Computed values

Ti substituting for V (next to 8 V) in V7Co in Im-3m (1 in 28) was studied in r2SCAN, where its energy of substitution equals 0.55 eV.
Within HSE06, TlCu$_2$TaS$_4$ in Pm, no. 6 is found to have a calculated largest energy gap near the Fermi level of 2.862 eV and a calculated HOMO-LUMO energy gap ΔE$_{HL}$ of 2.862 eV.
Within r²SCAN+SOC, Ta$_2$Al (0 0 1) in I4$_1$/amd, no. 141 (6.5 Å slab) is found to have a work function of 4.58 eV.
gallium antimonide in I$\bar{4}$m2, no. 119 was studied in HSEsol, where its DOS within ~0.2 eV of E$_F$ equals 0.335 states/eV per atom and its avg. Fermi velocity v$_F$ equals 13.90 10⁵ m/s.
The (001) surface of KLiCu2Cl4 in I222 (16.0 Å film) was studied in mBEEF (remark: doubtful: the result may owe much to the strain of another method's geometry), where its conduction band minimum below the vacuum level equals 2.78 eV.
Cs$_3$RbSr$_4$Sb$_4$ in I4mm, no. 107 was studied in HSE06, where its V/N equals 47.9 Å3/atom.
Within vdW-DF2, MgZn$_3$O$_4$ (1 1 0) in Cmcm, no. 63 (11.0 Å slab) is found to have a VBM depth below vacuum of 5.80 eV.
Within revPBE0, y-yttrium disilicate is found to have a calculated largest energy gap near the Fermi level of 7.966 eV and a calculated HOMO-LUMO energy gap ΔE$_{HL}$ of 7.966 eV.
Within r2SCAN, Cu substituting for Ni in HfNi2As2 in P-3m1 (1 in 12) is found to have an energy of substitution of 0.43 eV.
Within SevenNet-0 (machine-learned potential), AgCuF$_6$ in R$\bar{3}$, no. 148 is found to have a B$_0$ of 20 GPa.
A thin film exposing the (100) face of YPdBC (slab thickness of about 9 Å, indexed in the ordered cell, Pd atoms nearest the surface replaced with Pt) was studied in PBEsol, where its DOS within ~0.2 eV of E$_F$ equals 0.262 states/eV per atom.
A La$_{\mathrm{Ca}}$ center in CaRuO$_4$ in I4$_1$/amd, no. 141 (1/6 substitution) was studied in r²SCAN+rVV10, where its calculated largest energy gap near the Fermi level equals 0.901 eV and its calculated HOMO-LUMO energy gap ΔE$_{HL}$ equals 0.000 eV.